Computed values

Formula; Case; Method; Remark; Result
bare Si(100), with buckled dimers (p(2×2)); SiH3Cl adsorbed, 1.18 nm² cell, gas at 10 Pa; transition-state theory on optB88-vdW//r2SCAN+rVV10; not checked against measurements; log10 of the equilibrium site occupancy (fraction of sites) by the intact molecule at 250 °C, neglecting reactions -6.6
gas-phase reaction RhCp(CO)(thf) → RhCp(thf) + CO; thf: tetrahydrofuran; a collision-limit estimate on PBE0-D3(BJ); not checked against measurements; "log10 of the upper limit to the high-pressure-limit rate constant (s⁻¹) at 200 °C -5.3; log10 of the upper limit to the high-pressure-limit rate constant (s⁻¹) at 300 °C -1.2; log10 of the upper limit to the high-pressure-limit rate constant (s⁻¹) at 400 °C 1.8"